Task: estimate the DD-r²SCANH with spin-orbit coupling result for RbAuTe (space group Pmma).
Answer: calculated bandgap energy 2.55 eV

Q: What does PBE give for Fe7B3 (space group P6_3mc)?
A: The mean atomic volume is 9.4 Å³/atom.

Task: estimate the r²SCAN result for TiFe2Ge2 (space group I4/mmm).
Answer: bulk elastic modulus 140 GPa

Q: What does r²SCAN+rVV10 give for SrSn3Te4 (space group P4/mmm)?
A: The mean atomic volume is 33.2 Å³/atom.